compound  space group  functional  energy of formation [eV/atom]
orthorhombic Cs4H3Br  Pmmm, No. 47  DFT-HSE06  -0.60